First-principles data

r2SCAN run on Lu2YAlO6 (R-3) finished: bulk modulus = 140 GPa
HSE06 run on Pt4GaSi (P4/mmm) finished: bulk modulus = 212 GPa
HISS run on TaNiSi (F-43m) finished: bulk modulus = 217 GPa
AFQMC run on cubic BaF2 (Fm-3m), started as fluorite finished: bulk modulus = 60 GPa; vs experiment: bulk modulus 56.4 GPa (300 K)
PBEsol run on Co2Sn3Pb (Fmm2) finished: bulk modulus = 109 GPa
PBEsol run on Be3CdZn3S7 (R3m) finished: bulk modulus = 80 GPa
PET-OMat-S (machine-learned potential) run on Zr2Cu3Si (R-3m) finished: bulk modulus = 126 GPa
HSE06 run on MgCu2Sn2 (C2/m) finished: bulk modulus = 65 GPa
PET-OMat-S (machine-learned potential) run on Li2BeSiTe4 (I-4) finished: bulk modulus = 30 GPa
MACE-MPA-0 (machine-learned potential) run on Ti3RuZn4 (P4/mmm) finished: bulk modulus = 103 GPa
PBEsol run on PbWF6 (P312) finished: bulk modulus = 25 GPa
PET-OMAD-S (machine-learned potential) run on ordered AgGa0.5In0.5S2 (I-4) finished: bulk modulus = 64 GPa